When the (100) face of InGa$_{2}$P$_{3}$ (space group No. 5) (thickness t = 11.8 Å) is calculated with WC (remark: doubtful: it includes the strain energy of another functional's geometry), the surface energy is 0.82 J/m².
When the (010) face of Na$_{2}$Cu$_{2}$CrTe$_{4}$ (space group No. 12) (thickness t = 5.9 Å) is calculated with LDA (remark: doubtful: it includes the strain energy of another functional's geometry), the surface energy is 0.63 J/m².
When the (001) face of NaCl-type NpS (thickness t = 8.1 Å) is calculated with r2SCAN, the surface energy is 0.55 J/m².
When the (110) face of Au$_{3}$Ag$_{2}$ (space group No. 139) (thickness t = 6.1 Å) is calculated with PET-OMat-S (machine-learned potential), the surface energy is 0.86 J/m².
When the (100) face of CaGa$_{2}$SiN$_{4}$ (space group No. 121) (thickness t = 12.3 Å) is calculated with LDA (remark: doubtful: it includes the strain energy of another functional's geometry), the surface energy is 2.61 J/m².
We ran r2SCAN on the (110) surface of VWCr2 (space group Fm-3m) (4.2 Å film) and found that its surface energy is 3.35 J/m².
We ran MACE-MPA-0 (machine-learned potential) on the (11$\bar{2}$0) face of Zn$_{5}$SSe$_{3}$Te (space group No. 160) (thickness t = 8.0 Å) and found that its surface energy is 0.25 J/m².
When the (110) face of Rh$_{2}$ZnGe (space group No. 123) (thickness t = 6.4 Å) is calculated with r2SCAN, the surface energy is 1.27 J/m².
When the (001) face of Ti$_{3}$Nb$_{2}$C$_{2}$N$_{3}$ (space group No. 139) (thickness t = 10.8 Å) is calculated with HSE06 (remark: doubtful: it includes the strain energy of another functional's geometry), the surface energy is 2.00 J/m².
When the (10$\bar{1}$0) face of LaScNi$_{2}$Ga$_{2}$ (space group No. 164) (thickness t = 7.4 Å) is calculated with HSE06 (remark: doubtful: it includes the strain energy of another functional's geometry), the surface energy is 1.14 J/m².
When the (110) face of Ti$_{4}$MoCo$_{3}$ (space group No. 123) (thickness t = 10.7 Å) is calculated with HSE12 (remark: doubtful: it includes the strain energy of another functional's geometry), the surface energy is 2.08 J/m².
We ran PBEsol on the (001) face of LiCaAs (space group No. 62) (thickness t = 15.7 Å) and found that its surface energy is 0.89 J/m².
When the (11$\bar{2}$0) face of VGe$_{2}$ (space group No. 180) (thickness t = 4.0 Å) is calculated with HSE06 (remark: doubtful: it includes the strain energy of another functional's geometry), the surface energy is 1.24 J/m².
When the (11$\bar{2}$0) face of PbSnSSe (space group No. 160) (thickness t = 8.4 Å) is calculated with MACE-MPA-0 (machine-learned potential) (remark: doubtful: the cells may differ in a second way, such as a distortion that only some of them made, so their differences needn't come from the stated change), the surface energy is 0.15 J/m².
When the (110) face of MgIrZn (space group No. 107) (thickness t = 13.3 Å) is calculated with r2SCAN, the surface energy is 1.59 J/m².
When the (10$\bar{1}$0) face of Cu$_{11}$Al (space group No. 189) (thickness t = 3.8 Å) is calculated with HSE06 (remark: doubtful: it includes the strain energy of another functional's geometry), the surface energy is 1.50 J/m².